Q: What does PBE0-D3(BJ)//ωB97X-D3(BJ) give for the gas-phase ion-pair formation e⁻ + 1,4-C6H4F2 → C6H4F⁺ (SMILES Fc1cc[c]cc1) + F⁻ + e⁻ (parent molecule: 1,4-difluorobenzene) (remark: not checked against measurements)?
A: The thermochemical reaction threshold ΔE(0 K) is 10.73 eV.

Q: What does HSE06 give for N on O's site next to a vacancy of O in InGaZnO4 (space group P2/m) (with its cations ordered, on the O site with 2 Ga + 2 Zn neighbours at a mean 1.99 Å and the O site with 2 Ga + 2 Zn neighbours at a mean 1.99 Å, net spin 1 μB at charge +2 and 0 μB at charge +1, in a metastable form at charge +2) (remark: the pair isn't bound at some charges; such energies were too low in their lab check)?
A: The E_em for electron capture at q = +2 (vertical, if radiative) is 1.45 eV and the vertical photoionisation energy for hole release from charge state +2 is 1.57 eV.